With r2SCAN+rVV10, we obtain for the (0001) surface of ScZr3In3 (P63/m) (4.9 Å film) a work function of 4.10 eV. With PET-MAD-S 1.6 (machine-learned potential), we obtain for Sc2InN (P63/mmc) (remark: without LO-TO splitting) a highest-frequency Γ mode without LO–TO splitting of 434 1/cm. Calculations on a (110)-oriented surface of tetragonal Ag1 Bi1 Sn1 (I4mm, tetragonal) (11.9 Å thick) with LDA yield a work function of 4.37 eV. With GGA-PBEsol, we obtain for a (11-20)-oriented surface of trigonal As1 Ba1 H1 Mg1 (P3m1, trigonal) (6.8 Å thick) an ionisation energy of 4.24 eV. With LDA, we obtain for a (101)-oriented surface of tetragonal Ga1 Ru4 Sc5 (P4/mmm, tetragonal) (9.4 Å thick) a DOS near E_F (about ±0.2 eV) of 0.822 states/eV per atom. Calculations on monoclinic Hf2 N6 Ti3 V1 (Pm, monoclinic) with HISS yield a maximum local spin moment of 2.143 μB. With LDA, we obtain for the (110) surface of HfPt2Au (P4/mmm) (7.3 Å film) a theoretical E_gap of 0.00 eV. With HSEsol, we obtain for the (100) surface of Ru3PtNi2 (Pmma) (7.4 Å film) a work function of 5.14 eV. Calculations on Mo3WRh8 (Cm) with WC (remark: doubtful: it includes the strain energy of another functional's geometry) yield an alloy formation enthalpy from the Cmcm parent compounds MoRh2 and WRh2 of -0.437 meV/atom. Calculations on a (10-10)-oriented surface of hexagonal Ge2 Hf3 Si1 Ti3 (P-62m, hexagonal) (18.1 Å thick) with HSE yield a work function of 3.71 eV. With HSE, we obtain for BeSiSb2 (I-42d) a theoretical E_g (direct) of 1.387 eV and a hole effective mass (harmonic mean over directions) of 0.179 mₑ. Calculations on rhombohedral Ge2 Ni2 Ti1 Zr1 (R3m, rhombohedral) with r²SCAN yield a theoretical E_gap of 0.76 eV. Calculations on Sr_La in rhombohedral La1 O6 Y3 (R3, rhombohedral) (1/4 substitution) with r2SCAN+D3(BJ) (remark: doubtful: it includes the strain energy of another functional's geometry) yield a substitution energy of 4.01 eV. Calculations on Zn substituting for In in Mg3Au2In (Pmc21) (1 in 4) with vdW-DF2 yield a DOS near E_F (about ±0.4 eV) of 0.307 states/eV per atom. With MACE-MPA-0 (machine-learned potential), we obtain for Mg4NiPtS8 (C2/m) a G_VRH of 14.05 GPa, a VRH-averaged elastic modulus E of 38.94 GPa, a highest Γ-point phonon frequency of the simulation cell of 379.9 1/cm, an alloy formation enthalpy from the Imma parent compounds Mg2NiS4 and Mg2PtS4 of -0.324 meV/atom, a Poisson's ratio (Hill) of 0.385 and a longitudinal acoustic velocity (polycrystalline average) of 4.602 km/s. Calculations on Sn_Si in hexagonal Ba5 Ga5 Si1 (P-6m2, hexagonal) (1/4 substitution) with PET-MAD-S 1.6 (machine-learned potential) yield a substitution energy of -1.22 eV.